Simulation summary

We ran HSE06 on a N-on-O substitution in theta-aluminum oxide (charge +2, spin 1/2, on the O site with 3 Al at a mean 1.83 Å, about C1 symmetry, nucleus: O with 4 Al at 1.81 to 2.10 Å, 3.01 Å from the atom with the most spin) and found that its ¹⁷O A-tensor eigenvalue of smallest magnitude is -1.28 MHz, its ¹⁷O principal hyperfine coupling constant (middle by magnitude) is -1.33 MHz, its largest-magnitude principal value of the ¹⁷O hyperfine tensor is -7.72 MHz and its core correction A1c to the ¹⁷O Fermi-contact hyperfine coupling is 1.51 MHz. When a Mn-on-Hf substitution in monoclinic hafnia in No. 14 (charge +2, spin 5/2, about C1 symmetry, nucleus: O with 3 Hf at 2.05 to 2.12 Å, 5.23 Å from the atom with the most spin) is calculated with HSE06, the ¹⁷O A-tensor eigenvalue of smallest magnitude is 0.36 MHz, the ¹⁷O principal hyperfine coupling constant (middle by magnitude) is 0.45 MHz, the largest-magnitude principal value of the ¹⁷O hyperfine tensor is -8.86 MHz and the core correction A1c to the ¹⁷O Fermi-contact hyperfine coupling is 2.57 MHz. When an O vacancy paired with a Zr vacancy in ordered Hf₀.₅Zr₀.₅O₂ in No. 7 (polar orthorhombic phase, Hf and Zr in alternate (001) planes, charge -1, spin 1/2, on the O site with 1 Hf and 2 Zr at a mean 2.11 Å, about C1 symmetry, nucleus: O with 2 Hf at 2.04 to 2.14 Å and 1 Zr at 2.07 Å, 2.73 Å from the atom with the most spin) is calculated with HSE06 (remark: this charge is never the stable one), the ¹⁷O A-tensor eigenvalue of smallest magnitude is -0.73 MHz, the ¹⁷O principal hyperfine coupling constant (middle by magnitude) is -1.13 MHz, the largest-magnitude principal value of the ¹⁷O hyperfine tensor is -9.24 MHz and the core correction A1c to the ¹⁷O Fermi-contact hyperfine coupling is 2.11 MHz. We ran HSE06 on a C-on-O substitution in ZnO (zinc oxide) (charge 0, spin 1, about C1 symmetry, nucleus: O with 4 Zn at 1.98 to 2.01 Å, 3.15 Å from the atom with the most spin) and found that its ¹⁷O A-tensor eigenvalue of smallest magnitude is -8.46 MHz, its ¹⁷O principal hyperfine coupling constant (middle by magnitude) is -8.64 MHz, its largest-magnitude principal value of the ¹⁷O hyperfine tensor is -20.5 MHz and its core correction A1c to the ¹⁷O Fermi-contact hyperfine coupling is 3.25 MHz. When a vacancy of O in β-Ga2O3 in C2/m (charge +1, spin 1/2, on the O site with 3 Ga at a mean 1.91 Å, about Cs symmetry, nucleus: O with 3 Ga at 1.83 to 1.96 Å, 3.23 Å from the atom with the most spin, mean of 2 alike) is calculated with HSE06 (remark: this charge is never the stable one), the ¹⁷O A-tensor eigenvalue of smallest magnitude is -10.5 MHz, the ¹⁷O principal hyperfine coupling constant (middle by magnitude) is -10.6 MHz, the largest-magnitude principal value of the ¹⁷O hyperfine tensor is -16.1 MHz and the core correction A1c to the ¹⁷O Fermi-contact hyperfine coupling is 1.19 MHz. We ran HSE06 on a Ge-on-Si substitution paired with a N-on-O substitution in α-quartz silica (charge 0, spin 1/2, about C1 symmetry, nucleus: O with 2 Si at 1.60 to 1.61 Å, 2.66 Å from the atom with the most spin) and found that its ¹⁷O A-tensor eigenvalue of smallest magnitude is -1.78 MHz, its ¹⁷O principal hyperfine coupling constant (middle by magnitude) is -2.27 MHz, its largest-magnitude principal value of the ¹⁷O hyperfine tensor is -6.04 MHz and its core correction A1c to the ¹⁷O Fermi-contact hyperfine coupling is 0.74 MHz. We ran HSE06 on an O-on-C substitution paired with a P-on-Si substitution in 4H-silicon carbide in No. 186 (4H polytype, charge +2, spin 1/2, on the hexagonal site of C and the quasi-cubic site of Si, about Cs symmetry, nucleus: O with 3 Si at 1.84 Å, part of the defect, 2.62 Å from the atom with the most spin) and found that its ¹⁷O A-tensor eigenvalue of smallest magnitude is -83.1 MHz, its ¹⁷O principal hyperfine coupling constant (middle by magnitude) is -83.1 MHz, its largest-magnitude principal value of the ¹⁷O hyperfine tensor is -113 MHz and its core correction A1c to the ¹⁷O Fermi-contact hyperfine coupling is 6.78 MHz. We ran HSE06 on an interstitial F atom paired with an interstitial F atom in bixbyite indium(III) oxide (charge -1, spin 1/2, about C1 symmetry, nucleus: O with 4 In at 2.13 to 2.20 Å, 2.67 Å from the atom with the most spin) and found that its ¹⁷O A-tensor eigenvalue of smallest magnitude is 0.91 MHz, its ¹⁷O principal hyperfine coupling constant (middle by magnitude) is 1.09 MHz, its largest-magnitude principal value of the ¹⁷O hyperfine tensor is -24.9 MHz and its core correction A1c to the ¹⁷O Fermi-contact hyperfine coupling is 7.13 MHz. We ran HSE06 on interstitial O in monoclinic ZrO2 in P21/c (charge -1, spin 1/2, about C1 symmetry, nucleus: O with 1 O at 2.04 Å and 3 Zr at 2.10 to 2.21 Å, 2.04 Å from the atom with the most spin) (remark: this charge is never the stable one) and found that its ¹⁷O A-tensor eigenvalue of smallest magnitude is 10.8 MHz, its ¹⁷O principal hyperfine coupling constant (middle by magnitude) is 11.5 MHz, its largest-magnitude principal value of the ¹⁷O hyperfine tensor is -183 MHz and its core correction A1c to the ¹⁷O Fermi-contact hyperfine coupling is 56.4 MHz. When a C-on-N substitution paired with an interstitial H atom in sinoite (disilicon dinitride oxide) (charge -1, spin 1/2, about C1 symmetry, nucleus: O with 2 Si at 1.60 to 1.64 Å, 2.34 Å from the atom with the most spin) is calculated with HSE06 (remark: this charge is never the stable one), the ¹⁷O A-tensor eigenvalue of smallest magnitude is -33.9 MHz, the ¹⁷O principal hyperfine coupling constant (middle by magnitude) is -34.1 MHz, the largest-magnitude principal value of the ¹⁷O hyperfine tensor is -57.3 MHz and the core correction A1c to the ¹⁷O Fermi-contact hyperfine coupling is 5.61 MHz. When a vacancy of Si in HfSiO4 in I41/amd (charge 0, spin 1, about C1 symmetry, nucleus: O with 1 Si at 1.64 Å and 2 Hf at 2.14 to 2.24 Å, 2.67 Å from the atom with the most spin) is calculated with HSE06 (remark: a lower, rearranged state exists; the state is in doubt), the ¹⁷O A-tensor eigenvalue of smallest magnitude is -0.67 MHz, the ¹⁷O principal hyperfine coupling constant (middle by magnitude) is -0.70 MHz, the largest-magnitude principal value of the ¹⁷O hyperfine tensor is -5.99 MHz and the core correction A1c to the ¹⁷O Fermi-contact hyperfine coupling is 1.19 MHz. We ran HSE06 on interstitial O in cubic yttria (charge +1, spin 1/2, about C1 symmetry, nucleus: O with 4 Y at 2.26 to 2.35 Å, 2.85 Å from the atom with the most spin) and found that its ¹⁷O A-tensor eigenvalue of smallest magnitude is 0.55 MHz, its ¹⁷O principal hyperfine coupling constant (middle by magnitude) is 0.66 MHz, its largest-magnitude principal value of the ¹⁷O hyperfine tensor is -14.3 MHz and its core correction A1c to the ¹⁷O Fermi-contact hyperfine coupling is 4.11 MHz.